According to r²SCAN+rVV10, the etch step (*Ge)2(*SiH)Ge• + HCl(g) → (*Ge)2(*SiH)GeCl + H(g) (the dangling bond taking Cl from HCl) on H-terminated Si0.5Ge0.5(100)-(2×1) with one H per dimer atom (1.22 nm² surface cell) (remark: one random arrangement of the alloy) has an interatomic distance between the newly bonded Ge and Cl atoms in the product of 2.19 Å.